DFT results

crystal, case, method, remark, Zn 2p3/2 binding energy shift relative to the substrate peak [eV], initial-state contribution to the Zn 2p3/2 core-level shift relative to the substrate peak [eV], screening component of the substrate-referenced zinc 2p3/2 binding-energy shift [eV]
bare w-ZnO(101̄0), "surface Zn atom (bonded to 3 O, and to F of the adsorbate; level with the adsorbate-free surface's top heavy atom) beside the adsorbed product of the step WF6 → WF5* + F*, adsorption density 0.75 nm⁻²", r2SCAN ΔSCF on r2SCAN+rVV10 geometries, "its lab check passed, but had no case like this; the product may have lower forms", 0.26, -0.08, 0.34